## Li2MnBr5 (No. 8)
r²SCAN+U+rVV10 shifted to the HSE06 gap results
refractive index at long wavelengths: 2.07
electronic permittivity: 4.30
refractive index at 589 nm: 2.56
birefringence at long wavelengths: 0.389
birefringence at 589 nm: 1.192
onset of direct absorption at 1 per μm: 1.77 eV

## NaLiHfF6 (No. 163)
r2SCAN meta-GGA results
mean Bader charge (Na): 0.92 e
mean Bader charge (Li): 0.92 e
mean Bader charge (Hf): 2.90 e
mean Bader charge (F): -0.79 e